According to DD-PBE0 on HSE06 geometries, substitutional Pd in elemental silicon-I (charge +1, spin 1/2, about C3v symmetry, nucleus: Si with 4 Si at 2.35 to 2.37 Å, 7.83 Å from the atom with the most spin, mean of 3 alike) has a net spin within the atom's Voronoi cell of 0.013 electrons.